{"compound": "orthorhombic TiVO4", "space_group": "Pmn21, No. 31", "method": "DFT-LDA", "mean density of states in a window of roughly ±0.4 eV centred on E_F [states/eV per atom]": 0.376, "spin polarisation of the electronic states near the Fermi level [%]": 74.20, "maximum site-projected spin moment [Bohr magnetons]": 0.756}
{"compound": "Rh3PtNi2Al6", "space_group": "P4mm", "system": "-1.5% biaxial strain in the (001) plane", "method": "r2SCAN+rVV10", "mean density of states in a window of roughly ±0.4 eV centred on E_F [states/eV per atom]": 0.351, "total energy per atom referenced to zero strain [meV atom⁻¹]": 2.341, "average in-plane stress (tensile positive) [GPa]": -2.070}
{"compound": "orthorhombic Ti3MoAl8", "space_group": "Imm2, No. 44", "system": "-1.5% (001) biaxial strain", "method": "r2SCAN meta-GGA", "mean density of states in a window of roughly ±0.4 eV centred on E_F [states/eV per atom]": 0.490, "total energy per atom referenced to zero strain [meV atom⁻¹]": 5.714, "average in-plane stress (tensile positive) [GPa]": -3.814}
{"compound": "tetragonal RuCo2Ni2Si10", "space_group": "I4mm, No. 107", "system": "-1.5% (001) biaxial strain", "method": "PW91", "mean density of states in a window of roughly ±0.4 eV centred on E_F [states/eV per atom]": 0.284}
{"compound": "Mo3CB2", "space_group": "Amm2", "method": "DFT (PBEsol)", "mean density of states in a window of roughly ±0.4 eV centred on E_F [states/eV per atom]": 0.455}
{"compound": "MoReTe4", "space_group": "C2/m", "system": "-1.2% uniaxial strain along [010]", "method": "rev-vdW-DF2", "mean density of states in a window of roughly ±0.4 eV centred on E_F [states/eV per atom]": 0.386, "σ_uniaxial (tensile > 0) [GPa]": -1.101}
{"compound": "tetragonal SnCdS2", "space_group": "P4mm, No. 99", "system": "under 2 GPa", "method": "r2SCAN+rVV10", "remark": "doubtful", "mean density of states in a window of roughly ±0.4 eV centred on E_F [states/eV per atom]": 0.120}
{"compound": "tetragonal V2MoS6", "space_group": "P42/mnm, No. 136", "system": "under 5 GPa", "method": "WC", "mean density of states in a window of roughly ±0.4 eV centred on E_F [states/eV per atom]": 0.689}
{"compound": "trigonal GaVC2", "space_group": "P3m1, No. 156", "system": "+2% (0001) biaxial strain", "method": "r2SCAN meta-GGA", "remark": "doubtful: the average over energy may be far from the value at the Fermi level itself, and can even change the other way", "mean density of states in a window of roughly ±0.4 eV centred on E_F [states/eV per atom]": 0.325}
{"compound": "tetragonal Hf3NbO8", "space_group": "I-42m, No. 121", "system": "uniaxial [001] strain of -1.5%", "method": "DFT (PBEsol)", "remark": "doubtful: the average over energy may be far from the value at the Fermi level itself, and can even change the other way", "mean density of states in a window of roughly ±0.4 eV centred on E_F [states/eV per atom]": 0.338}
{"compound": "monoclinic Co3PtSi8", "space_group": "C2/m, No. 12", "system": "cell parameters taken from Co3NiSi8", "method": "DFT (PBEsol)", "mean density of states in a window of roughly ±0.4 eV centred on E_F [states/eV per atom]": 0.251}
{"compound": "CoCuIr4O8", "space_group": "F-43m", "method": "RPBE", "remark": "doubtful", "mean density of states in a window of roughly ±0.4 eV centred on E_F [states/eV per atom]": 0.415, "spin polarisation of the electronic states near the Fermi level [%]": -10.34}
{"compound": "orthorhombic Ni12Sn3Sb", "space_group": "Pmm2, No. 25", "method": "DFT (PBEsol)", "mean density of states in a window of roughly ±0.4 eV centred on E_F [states/eV per atom]": 0.830}
{"compound": "V5B2Si T2 phase", "method": "DFT (PBEsol)", "mean density of states in a window of roughly ±0.4 eV centred on E_F [states/eV per atom]": 0.478}
{"compound": "tetragonal Co2Ni3Si10", "space_group": "I4/mmm, No. 139", "method": "DFT-LDA", "mean density of states in a window of roughly ±0.4 eV centred on E_F [states/eV per atom]": 0.179}
{"compound": "hexagonal Laves phase HfAl2", "system": "+0.8% (0001) biaxial strain", "method": "DFT (PBEsol)", "mean density of states in a window of roughly ±0.4 eV centred on E_F [states/eV per atom]": 0.367, "total energy per atom referenced to zero strain [meV atom⁻¹]": 1.835, "average in-plane stress (tensile positive) [GPa]": 2.202}
{"compound": "orthorhombic Te", "space_group": "Cmmm, No. 65", "method": "PBE+D3(BJ)", "mean density of states in a window of roughly ±0.4 eV centred on E_F [states/eV per atom]": 0.581, "E − E(P3121) [meV atom⁻¹]": 24.24}
{"compound": "orthorhombic ZrTiGe2S8", "space_group": "Immm, No. 71", "method": "LDA+SOC", "mean density of states in a window of roughly ±0.4 eV centred on E_F [states/eV per atom]": 0.239}
{"compound": "cubic MnCd", "space_group": "Pm-3m, No. 221", "method": "DFT (PBE)", "mean density of states in a window of roughly ±0.4 eV centred on E_F [states/eV per atom]": 0.647, "maximum site-projected spin moment [Bohr magnetons]": 3.731}
{"compound": "BSCCO-2212 (Bi2Sr2CaCu2O8)", "space_group": "I4/mmm, No. 139", "method": "PBE+D3", "remark": "doubtful", "mean density of states in a window of roughly ±0.4 eV centred on E_F [states/eV per atom]": 0.164}
{"compound": "orthorhombic NiGe2", "space_group": "Cmce, No. 64", "system": "-2% (001) biaxial strain", "method": "rVV10", "mean density of states in a window of roughly ±0.4 eV centred on E_F [states/eV per atom]": 0.359}
{"compound": "hexagonal WMo2N3", "space_group": "P-6m2, No. 187", "system": "-2% (11-20) biaxial strain", "method": "DFT (PBEsol)", "mean density of states in a window of roughly ±0.4 eV centred on E_F [states/eV per atom]": 0.433, "total energy per atom referenced to zero strain [meV atom⁻¹]": 20.87, "average in-plane stress (tensile positive) [GPa]": -17.01}
{"compound": "Si5C7", "space_group": "Amm2", "system": "at 0.5 GPa", "method": "rev-vdW-DF2", "remark": "doubtful", "mean density of states in a window of roughly ±0.4 eV centred on E_F [states/eV per atom]": 0.171}
{"compound": "trigonal Al3B3N5P", "space_group": "P3m1, No. 156", "method": "DFT-LDA", "mean density of states in a window of roughly ±0.4 eV centred on E_F [states/eV per atom]": 0.066}
{"compound": "Zn2Cd3Sn3O8", "space_group": "P4mm", "system": "at 2 GPa", "method": "PBE+D3(BJ)", "mean density of states in a window of roughly ±0.4 eV centred on E_F [states/eV per atom]": 0.221}
{"compound": "xifengite (Fe5Si3)", "method": "r2SCAN meta-GGA", "mean density of states in a window of roughly ±0.4 eV centred on E_F [states/eV per atom]": 0.638, "spin polarisation of the electronic states near the Fermi level [%]": -55.67, "maximum site-projected spin moment [Bohr magnetons]": 2.159, "measured": "ordered moment = 1.05 μB (D8_8 (Mn5Si3 type), for Fe, 0 K, 4d site)"}
{"compound": "zeta phase FeZn13", "system": "+1% (001) biaxial strain", "method": "r2SCAN+rVV10", "mean density of states in a window of roughly ±0.4 eV centred on E_F [states/eV per atom]": 0.284}
{"compound": "rhombohedral Mo3IrO8", "space_group": "R-3, No. 148", "method": "DFT (PBE)", "mean density of states in a window of roughly ±0.4 eV centred on E_F [states/eV per atom]": 0.362, "spin polarisation of the electronic states near the Fermi level [%]": 43.72, "maximum site-projected spin moment [Bohr magnetons]": 0.921}
{"compound": "CuZnO2", "space_group": "P3m1", "method": "r2SCAN meta-GGA", "mean density of states in a window of roughly ±0.4 eV centred on E_F [states/eV per atom]": 0.637}
{"compound": "monoclinic NaCu3Ru2S6", "space_group": "C2/m, No. 12", "system": "+3.38% [100]/[010] shear strain", "method": "DFT (PBEsol)", "mean density of states in a window of roughly ±0.4 eV centred on E_F [states/eV per atom]": 0.523}
{"compound": "MoReS2Te2", "space_group": "Imm2", "system": "-1.2% biaxial strain in the (001) plane", "method": "WC", "mean density of states in a window of roughly ±0.4 eV centred on E_F [states/eV per atom]": 0.400}
{"compound": "hexagonal Co6ZrSiGe5", "space_group": "P6mm, No. 183", "method": "LAK", "remark": "doubtful: the average over energy may be far from the value at the Fermi level itself, and can even change the other way", "mean density of states in a window of roughly ±0.4 eV centred on E_F [states/eV per atom]": 0.516}